| compound | symmetry | method | mean interatomic distance between platinum and its 12 nearest neighbouring atoms [Å] |
|---|---|---|---|
| PdPt6 | C2/m | GGA-PBEsol | 2.764 |